Calculated properties

r2SCAN+rVV10//rev-vdW-DF2 predicts that the MoO₂(C₂H₄)Br* fragmentation step giving MoO₂Br* + C₂H₄* on an Mo(110) slab (remark: this method puts whole depositions too far uphill) has a ΔE_rxn (species adsorbed separately) of -0.17 eV.
RPBE gives the Σ35 (513)[11-2] symmetric tilt grain boundary in fluorite NiSi2 (remark: not checked against measurements; a lower structure may exist; the cut leaves faces that lie above the crystal's plain ones) a work of separation, W_sep of 1.68 J/m^2.
B2GP-PLYP-D3(BJ)//ωB97X-D3(BJ) gives the formation of the NH₂⁺/MoF₄⁻ ion pair in electron collisions with free MoF₄(NH₂) molecules (remark: not checked against measurements) a thermochemical threshold Eth(0 K) of 11.74 eV.
HSE06 ΔSCF on r2SCAN+rVV10 geometries predicts that an N atom (in a molecule with no bond to the surface; bonded to 2 C and Si; accepting an H bond from O; one of 2 alike) of intact adsorbed SiMe2(NMe2)2 on amorphous SiO2 with 4.1 OH per nm² (coverage 0.69 per nm²) (remark: not checked against measurements; one small patch, and a learned potential made the glass; the surface is metastable, as it has a lower form) has a change in N 1s binding energy from that of N bonded to one Si and 2 C in bis(dimethylamino)dimethylsilane vapour of 1.04 eV.